First-principles data

* GaZnPdIr2FeTi2 [I212121]: HISS (remark: doubtful: it includes the strain energy of another functional's geometry) energy of mixing from Ti2FeIr2PdZn2 and Ti2FeIr2PdGa2 in the P-4m2 structure -91.73 meV/atom